β-gallium oxide in C2/m, Ba_{Ga}, tetrahedral Ga site, charge -1, no free-carrier scattering, averaged over directions by HSE06 (partly with r2SCAN force constants) + T-matrix and Boltzmann transport (remark: the same calculation in r2SCAN missed its lab check on dopants that give free carriers; the defect's scattering is probably a little low) => phonon thermal conductivity at 300 K and a defect density of 1 × 10¹⁷ cm⁻³ 16.2 W/(m·K), lattice component of the thermal conductivity at 300 K with 1 × 10¹⁸ defects per cm³ 16.0 W/(m·K), κL at 300 K with 1 × 10¹⁹ defects/cm³ 14.5 W/(m·K), lattice heat conductivity for 1 × 10²⁰ defects per cubic centimetre at 300 K 9.77 W/(m·K), phononic thermal conductivity at 300 K with 1 × 10²¹ defects per cubic centimetre 4.28 W/(m·K)
4H-silicon carbide, Al_{C}, 4H polytype, hexagonal (h) C site, charge +4, 1 unpaired electron, Al relaxed off the site, like an interstitial beside a vacancy, no free-carrier scattering, 1e20 defects/cm³, averaged over directions by r2SCAN + T-matrix and Boltzmann transport (remark: this method missed its lab check on dopants that give free carriers; the defect's scattering is probably a little low; leaves out scattering by the defect's spin or reorientation; rough, as its electronic state depends on the k-points) => lattice thermal conductivity at 300 K with a boundary scattering length of 20 nm 20.3 W/(m·K), lattice thermal conductivity at 300 K with a boundary scattering length of 100 nm 36.6 W/(m·K), lattice thermal conductivity at 300 K with a boundary scattering length of 1000 nm 57.4 W/(m·K)
ZnInGaO₄ (indium gallium zinc oxide) in R3m, Be_{Ga}, ordered model, charge +1, no free-carrier scattering, 1e20 defects/cm³, averaged over directions by PBEsol (partly with r2SCAN force constants) + T-matrix and Boltzmann transport (remark: the same calculation in r2SCAN missed its lab check on dopants that give free carriers; the defect's scattering is probably a little low; the real, disordered material conducts heat much less well) => lattice thermal conductivity at 300 K with a boundary scattering length of 20 nm 4.45 W/(m·K), lattice thermal conductivity at 300 K with a boundary scattering length of 100 nm 7.17 W/(m·K), lattice thermal conductivity at 300 K with a boundary scattering length of 1000 nm 11.8 W/(m·K)